Calculated properties

crystal  space group  case  method  remark  highest optical phonon frequency at Γ [cm-1]
ordered Pt5Si0.5Ge0.5  P-1  -  PBEsol  without LO-TO splitting  376
Bi2FO4Sc  C2/m  -  r2SCAN+D3(BJ)-ATM  without LO-TO splitting  546
Hg2Y  P6/mmm  -  PET-OMat-S (machine-learned potential)  without LO-TO splitting  131
Al3GaIn3Sb7  R3m  -  PBEsol  without LO-TO splitting  315
Ag2BiGaS4  I-4  -  MACE-MPA-0 (machine-learned potential)  without LO-TO splitting  284
CdLa2O6Si  R-3  -  MACE-MPA-0 (machine-learned potential)  without LO-TO splitting  664
CrNi2Pd  P4/mmm  -  PBEsol  without LO-TO splitting  266
Cu3LiTe4Ti  P-43m  +3% biaxial strain in the (111) plane  HSE06  without LO-TO splitting  294
CaI6RbSb  P312  -  HISS+SOC  without LO-TO splitting  187
MgHfIrRh  F-43m  -  BEEF-vdW  without LO-TO splitting  292
2H-CuO2Sc  P63/mmc  -  PBEsol  without LO-TO splitting  741
LaMnO6Sb  P312  -3% biaxial strain in the (10-10) plane  r2SCAN  without LO-TO splitting  717
ordered Cd0.8Hg0.2Se  R3m  -  Stillinger-Weber (force field)  without LO-TO splitting  258
Cd2Hg3MgTe6  P3m1  -  PBEsol  without LO-TO splitting  252
chalcopyrite copper aluminum ditelluride  -  -1.6% biaxial strain in the (001) plane  r2SCAN  without LO-TO splitting  329
AsGa4PSb2  Pmm2  +1.5% uniaxial strain along [010]  HSE06  without LO-TO splitting  328
AlAs3Ga2InSb  Amm2  +3% biaxial strain in the (001) plane  r2SCAN  without LO-TO splitting  309
HgMg2Te4Zn  P-4m2  -  PBEsol  without LO-TO splitting  284
AuLaPd4  Cmmm  -  HSE06  without LO-TO splitting  250
As3Ba3In2P  C2  at 4 GPa  HSE06  without LO-TO splitting  330
AuCa2P2Pt  P-6m2  -  HISS+SOC  without LO-TO splitting  301
Al3As2GaP2  Amm2  at 4 GPa  r2SCAN  without LO-TO splitting  450
Cl2HfI4K2  C2/m  -  SevenNet-0 (machine-learned potential)  without LO-TO splitting  283
AgCaNi2Zn2  P-3m1  -  HSE03  without LO-TO splitting  212
TlCl2Br  Cm  at 3 GPa  rVV10  without LO-TO splitting  239
Al6AsBN6  R3m  -  PBEsol  without LO-TO splitting  1099
B2 MnRh  -  +0.8% biaxial strain in the (110) plane  CHGNet 0.3.0 (machine-learned potential)  without LO-TO splitting  104
Cu2N2C2SO  Pm  -  rVV10  without LO-TO splitting  2153
GeHfO8Si2  Immm  -  PET-MAD-S 1.6+D3(BJ) (machine-learned potential)  without LO-TO splitting  943
AlIn2N3  P-3m1  +0.8% biaxial strain in the (0001) plane  PBEsol  without LO-TO splitting  594
CaNi3Sc2  P4/mmm  -  SevenNet-l3i5 (machine-learned potential)  without LO-TO splitting  242
magnesium nitride chloride  P63/mmc  -  r2SCAN  without LO-TO splitting  601